Computed values

When the SmNaS2(11-20) surface in R-3m, No. 166 (thickness t = 4.0 Å) is calculated with LDA, the WF is 4.6 eV.